{"formula": "PbRhSm", "sg": "P-62m", "xc": "DFT-r2SCAN", "cell volume per atom [Å³ per atom]": 23}
{"formula": "RhTeI", "sg": "R3m", "xc": "r2SCAN+rVV10", "cell volume per atom [Å³ per atom]": 28}
{"formula": "In2TeSe2", "sg": "P61", "xc": "r2SCAN+rVV10", "cell volume per atom [Å³ per atom]": 32}
{"formula": "RhThGe", "sg": "P6₃/mmc", "xc": "DFT-r2SCAN", "cell volume per atom [Å³ per atom]": 21}